## orthorhombic ordered GaP0.5As0.5 in Pmn21, No. 31, on the lattice of In2PAs
DFT (PBEsol) results
bulk modulus B_0: 21 GPa